First-principles data

Crystal & Case & Theory & Remark & Result \\
\hline
BrF3 adsorbed on hydroxylated α-Al2O3(0001), with 15.3 bridging OH per nm² & coverage 0.73 per nm², intact & r2SCAN+rVV10 in VASP & not checked against measurements & adsorption energy, negative when adsorption is favourable -1.54 eV \\
CH₄ adsorbed on the bare (110) facet of W & intact molecule, surface coverage 0.88 nm^-2 & r2SCAN+rVV10 & this method missed its lab check & adsorption energy, negative when adsorption is favourable -0.16 eV \\
aniline adsorbed on fluorinated bixbyite In2O3(111), with 3.4 bridging F per nm² & intact molecule, surface coverage 0.56 nm^-2 & rev-vdW-DF2//r2SCAN+rVV10 & not checked against measurements & adsorption energy, negative when adsorption is favourable -1.70 eV \\
Al(CH3)F2 adsorbed on Al-terminated Al3Ti(110) & - & rev-vdW-DF2 & this method missed its lab check & surface binding energy of the adsorbate, E_b (negative if bound) -1.85 eV; formation energy ΔE_f with respect to solid aluminum and gaseous CH₄, HF and H₂ -3.90 eV \\
HNMe2 adsorbed on bare NiAl(110) & intact molecule, surface coverage 1.08 nm^-2 & r2SCAN+rVV10 & this method missed its lab check & adsorption energy, negative when adsorption is favourable -1.21 eV \\
N₂O on the (0001) surface of θ-TaN with a full NH layer in the positions of the next N & intact molecule, surface coverage 1.12 nm^-2 & vdW-DF2 & not checked against measurements; an idealized termination; at best metastable, as a reacted form is lower in r2SCAN+rVV10 & adsorption energy, negative when adsorption is favourable -0.19 eV \\
Ti(OiPr)4 adsorbed on a free monolayer of MoS2 & coverage 0.72 per nm², intact & ωB97M-V//r2SCAN+rVV10 & not checked against measurements & adsorption energy, negative when adsorption is favourable -1.21 eV \\
SiH(CH₃)₃* on Si-precovered Ru(0001), 11.8 Si nm⁻² & simulation cell of 1.02 nm² in the surface plane & optB88-vdW//rev-vdW-DF2 & the same calculation in rev-vdW-DF2 missed its lab check on clean surfaces; the surface itself rearranges; the layer rearranges into a lower form than its reference & surface binding energy of the adsorbate, E_b (negative if bound) -0.58 eV \\
SiI4 adsorbed on bare C54-TiSi2(001) & coverage 0.64 per nm², intact & optB88-vdW & not checked against measurements; partly dissociated, with a bond stretched by over 18%; the thin slab distorts; the surface is metastable, as it has a lower form; at best metastable, as a reacted form is lower in r2SCAN+rVV10; a bond of the surface opens & adsorption energy, negative when adsorption is favourable -3.63 eV \\
SiH2(NMe2)2 adsorbed on hydroxylated anatase TiO2(001), with 4.7 terminal OH per nm² & coverage 0.78 per nm², intact & RPBE-D3//r2SCAN+rVV10 & not checked against measurements; the real surface's reconstruction is left out & adsorption energy, negative when adsorption is favourable -0.97 eV \\
(benzene)(1,3-cyclohexadiene)ruthenium adsorbed on Mo(110), with half a layer of O in threefold hollows (2×1) & intact molecule, surface coverage 0.89 nm^-2 & rev-vdW-DF2 & not checked against measurements; partly dissociated, with a bond stretched by over 18%; at best metastable, as a reacted form is lower in r2SCAN+rVV10 & adsorption energy, negative when adsorption is favourable -0.78 eV \\
MgCp2 adsorbed on amorphous SiO2 with 4.1 OH per nm² & intact molecule, surface coverage 0.69 nm^-2 & ωB97M-V//r2SCAN+rVV10 & the same calculation in r2SCAN+rVV10 missed its lab check; partly dissociated, with a bond stretched by over 18%; one small patch, and a learned potential made the glass; the surface is metastable, as it has a lower form & adsorption energy, negative when adsorption is favourable -0.90 eV \\
SiCl₂ adsorbate on the Si termination of TiSi(210) (axis convention b < c < a) & - & RPBE//rev-vdW-DF2 & the same calculation in rev-vdW-DF2 missed its lab check & surface binding energy of the adsorbate, E_b (negative if bound) -1.47 eV; formation energy taking HCl(g), SiH₄(g) and H₂(g) as reference states -1.55 eV \\
Ru(EtCp)2 adsorbed on bare monoclinic ZrO2(-111) & intact molecule, surface coverage 0.75 nm^-2 & HSE06-D3//r2SCAN+rVV10 & not checked against measurements & adsorption energy, negative when adsorption is favourable -1.46 eV \\
CH₃OH* on Cl-precovered Ir(111), 7.8 Cl nm⁻² & simulation cell of 1.03 nm² in the surface plane & r2SCAN+rVV10//rev-vdW-DF2 & the same calculation in rev-vdW-DF2 missed its lab check on clean surfaces; the layer rearranges into a higher form than its reference, and a lower one may exist; the search may have missed a lower arrangement of the layer & surface binding energy of the adsorbate, E_b (negative if bound) -0.82 eV; change in E_ads with respect to the pristine surface (positive = less strongly bound) 0.08 eV \\
AlMe2Cl adsorbed on hydroxylated rutile SnO2(110), with 4.7 terminal OH and 4.7 bridging OH per nm² & intact molecule, surface coverage 0.78 nm^-2 & RPBE-D3//r2SCAN+rVV10 & not checked against measurements; depends on the slab's thickness; counts from the monomer, though the vapour can be largely dimers; at best metastable, as a reacted form is lower in r2SCAN+rVV10; a bond of the surface opens & adsorption energy, negative when adsorption is favourable -1.48 eV \\
Br adatom on Al-terminated Al₃Ta(110) & - & RPBE//rev-vdW-DF2 & the same calculation in rev-vdW-DF2 missed its lab check & surface binding energy of the adsorbate, E_b (negative if bound) -3.04 eV; formation energy (reference species: HBr(g), H₂(g)) -1.45 eV \\
Cl₂ on the chlorinated monoclinic HfO₂(1̄11) slab, terminal Cl at 2.3 nm⁻² and bridging Cl at 6.9 nm⁻² & intact molecule, surface coverage 0.76 nm^-2 & HSE06-D3//r2SCAN+rVV10 & not checked against measurements & adsorption energy, negative when adsorption is favourable -0.34 eV \\
TiCl₄ adsorption on the bare tetragonal-phase SrTiO₃(001) slab, SrO termination & intact molecule, surface coverage 0.83 nm^-2 & RPBE-D3//r2SCAN+rVV10 & not checked against measurements; the real surface's reconstruction is left out; a bond of the surface opens & adsorption energy, negative when adsorption is favourable -4.27 eV \\
EtOH adsorbed on Si(111), with one CH3 on each top Si atom & coverage 0.87 per nm², intact & rev-vdW-DF2//r2SCAN+rVV10 & not checked against measurements & adsorption energy, negative when adsorption is favourable -0.21 eV \\
HfF₄ on H-terminated diamond(100)-(2×1), one H per dimer atom & intact molecule, surface coverage 0.99 nm^-2 & rev-vdW-DF2//r2SCAN+rVV10 & not checked against measurements & adsorption energy, negative when adsorption is favourable -0.23 eV \\
MoO₂Cl₂ adsorbate on the Si termination of hexagonal MoSi₂(101̄1) & - & rev-vdW-DF2 & this method missed its lab check & surface binding energy of the adsorbate, E_b (negative if bound) -3.31 eV; formation energy ΔE_f with respect to solid molybdenum and gaseous HCl, H₂O and H₂ -3.82 eV \\
CH₂CNH* on Ni/Si-terminated NiSi(111) & - & RPBE//rev-vdW-DF2 & the same calculation in rev-vdW-DF2 missed its lab check & surface binding energy of the adsorbate, E_b (negative if bound) -1.75 eV; formation energy taking CH₄(g), NH₃(g) and H₂(g) as reference states 2.67 eV \\
AlCpCl2 adsorbed on Al/Rh-terminated RhAl(110) & - & rev-vdW-DF2 & this method missed its lab check & surface binding energy of the adsorbate, E_b (negative if bound) -2.69 eV; formation energy ΔE_f with respect to solid aluminum and gaseous CH₄, HCl and H₂ 0.96 eV \\
pyridine adsorbed on bare Ti(0001) & coverage 0.84 per nm², intact & vdW-DF2 & the same calculation in r2SCAN+rVV10 missed its lab check & adsorption energy, negative when adsorption is favourable -2.85 eV \\
hexafluorobutadiene adsorbed on bare Co(0001) & coverage 1.19 per nm², intact & vdW-DF2 & the same calculation in r2SCAN+rVV10 missed its lab check & adsorption energy, negative when adsorption is favourable -0.39 eV \\
Al(CH3)2Cl adsorbed on Al-terminated θ-CuAl2(001) precovered with 10.9 N per nm² & 1.46 nm² cell & r2SCAN+rVV10//rev-vdW-DF2 & the same calculation in rev-vdW-DF2 missed its lab check on clean surfaces; the surface itself rearranges; may include a further rebuilding of the surface & surface binding energy of the adsorbate, E_b (negative if bound) -2.47 eV \\
H₂S adsorbed on the bare (111) facet of Ag & intact molecule, surface coverage 0.87 nm^-2 & vdW-DF2 & the same calculation in r2SCAN+rVV10 missed its lab check & adsorption energy, negative when adsorption is favourable -0.24 eV \\
enol form of acetylacetone adsorbed on the clean In₀.₅Ga₀.₅As(110) surface & intact molecule, surface coverage 0.69 nm^-2 & ωB97M-V//r2SCAN+rVV10 & the same calculation in r2SCAN+rVV10 missed its lab check; the alloy is an ordered stand-in & adsorption energy, negative when adsorption is favourable -1.17 eV \\
pyridine adsorbed on bare GaAs(110) & coverage 0.74 per nm², intact & ωB97M-V//r2SCAN+rVV10 & the same calculation in r2SCAN+rVV10 missed its lab check & adsorption energy, negative when adsorption is favourable -1.42 eV \\
AlMe3 adsorbed on bare Ge(100), with buckled dimers (p(2×2)) & intact molecule, surface coverage 0.78 nm^-2 & RPA@PBEsol//r2SCAN+rVV10 & not checked against measurements; counts from the monomer, though the vapour can be largely dimers; at best metastable, as a reacted form is lower in r2SCAN+rVV10 & adsorption energy, negative when adsorption is favourable -0.47 eV \\
PH₃ on GaN(0001) where each top Ga atom carries either NH₂ (three in four) or NH₃ (one in four) & intact molecule, surface coverage 0.95 nm^-2 & RPBE-D3//r2SCAN+rVV10 & not checked against measurements; the slab has an unscreened polarization field & adsorption energy, negative when adsorption is favourable -0.21 eV \\